Calculated properties

At the PBEsol+DMFT at 600 K with a fixed double counting, paramagnetic level, Zr2VC3 (Immm) shows a DMFT spectral gap in the paramagnetic state of 0.0 eV, a DMFT quasiparticle mass enhancement m*/m_b of 1.14, an electronic specific heat coefficient γ per formula unit from dynamical mean-field theory of 6.6 mJ/(mol K²), a largest DMFT instantaneous on-site magnetic moment (z component) of 1.75 μ_B and a largest screened local moment along one axis from paramagnetic DMFT of 0.15 μ_B.
At the r²SCAN+DMFT at 600 K with a fixed double counting, paramagnetic level, Heusler Co2ZrAl shows a DMFT spectral gap in the paramagnetic state of 0.0 eV, a largest DMFT instantaneous on-site magnetic moment (z component) of 1.41 μ_B and a largest screened local moment along one axis from paramagnetic DMFT of 0.38 μ_B.
According to r²SCAN+DMFT at 600 K with a fixed double counting, paramagnetic, MnAl2Si (P63/mmc) has a DMFT spectral gap in the paramagnetic state of 0.0 eV, a DMFT quasiparticle mass enhancement m*/m_b of 1.24, an electronic specific heat coefficient γ per formula unit from dynamical mean-field theory of 4.7 mJ/(mol K²), a largest DMFT instantaneous on-site magnetic moment (z component) of 1.78 μ_B and a DMFT persistent local moment of 0.20 μ_B.
According to r²SCAN+DMFT at 600 K with a fixed double counting, paramagnetic, MoMn2B4 (Immm) has a DMFT spectral gap in the paramagnetic state of 0.0 eV, a largest DMFT instantaneous on-site magnetic moment (z component) of 2.26 μ_B and a largest screened local moment along one axis from paramagnetic DMFT of 1.33 μ_B.
According to r²SCAN+DMFT at 600 K with a fixed double counting, paramagnetic, B2 ZrRu (Pm-3m) has a DMFT spectral gap in the paramagnetic state of 0.0 eV, a DMFT quasiparticle mass enhancement m*/m_b of 1.00, an electronic specific heat coefficient γ per formula unit from dynamical mean-field theory of 1.3 mJ/(mol K²), an instantaneous on-site magnetic moment m_inst (DMFT) of 1.439 μ_B and a DMFT persistent local moment of 0.00 μ_B.
At the PBEsol+DMFT at 600 K with a fixed double counting, paramagnetic level, Fe4CoGa (P3m1) (double counting: fixed, bands: pbesol, kelvin: 600) shows a DMFT spectral gap in the paramagnetic state of 0.0 eV, a largest screened local moment along one axis from paramagnetic DMFT of 2.20 μ_B and a largest DMFT instantaneous on-site magnetic moment (z component) of 2.55 μ_B.
According to PBEsol+DMFT at 600 K with a fixed double counting, paramagnetic, Y3Ni6In2 (Im-3m) has a DMFT spectral gap in the paramagnetic state of 0.0 eV, a DMFT quasiparticle mass enhancement m*/m_b of 1.18, an electronic specific heat coefficient γ per formula unit from dynamical mean-field theory of 23.9 mJ/(mol K²), a largest DMFT instantaneous on-site magnetic moment (z component) of 1.00 μ_B and a largest screened local moment along one axis from paramagnetic DMFT of 0.05 μ_B.
According to r²SCAN+DMFT at 600 K with a fixed double counting, paramagnetic, FeIr5 (Cmmm) has a DMFT spectral gap in the paramagnetic state of 0.0 eV, a DMFT quasiparticle mass enhancement m*/m_b of 1.34, an electronic specific heat coefficient γ per formula unit from dynamical mean-field theory of 18.6 mJ/(mol K²), an instantaneous on-site magnetic moment m_inst (DMFT) of 2.019 μ_B and a DMFT persistent local moment of 0.81 μ_B.
According to PBEsol+DMFT at 600 K with U = 4.2 eV and a fixed double counting, paramagnetic, Cs2AgNbTe4 (Fddd) (u: 4.2, double counting: fixed, bands: pbesol, kelvin: 600) has a DMFT spectral gap in the paramagnetic state of 1.3 eV, a largest screened local moment along one axis from paramagnetic DMFT of 0.02 μ_B and a largest DMFT instantaneous on-site magnetic moment (z component) of 1.728 μ_B.
At the PBEsol+DMFT at 600 K with a fixed double counting, paramagnetic level, MnCuAl2 (P4/mmm) shows a DMFT spectral gap in the paramagnetic state of 0.0 eV, a largest DMFT instantaneous on-site magnetic moment (z component) of 2.92 μ_B and a largest screened local moment along one axis from paramagnetic DMFT of 2.51 μ_B.
According to PBEsol+DMFT at 600 K with J = 0.68 eV and a fixed double counting, paramagnetic, ScMn6GaGe5 (P-6m2) (j: 0.68, double counting: fixed, bands: pbesol, kelvin: 600) has a DMFT spectral gap in the paramagnetic state of 0.0 eV, a largest screened local moment along one axis from paramagnetic DMFT of 1.69 μ_B and a largest DMFT instantaneous on-site magnetic moment (z component) of 2.48 μ_B.
At the PBEsol+DMFT at 600 K with a fixed double counting, paramagnetic level, WMn (Pm-3m) (double counting: fixed, bands: pbesol, kelvin: 600) shows a DMFT spectral gap in the paramagnetic state of 0.0 eV, a DMFT quasiparticle mass enhancement m*/m_b of 1.95, an electronic specific heat coefficient γ per formula unit from dynamical mean-field theory of 22.0 mJ/(mol K²), a largest screened local moment along one axis from paramagnetic DMFT of 0.93 μ_B and a largest DMFT instantaneous on-site magnetic moment (z component) of 2.07 μ_B.